Task: estimate the PBEsol result for GaScO3 (#62).
Answer: ΔE relative to C2/m -29.34 meV per atom

Q: What does PET-MAD-S 1.6 (machine-learned potential) give for In2S3 (indium sulfide) (#44)?
A: The ΔE relative to I41/amd is 50.41 meV per atom.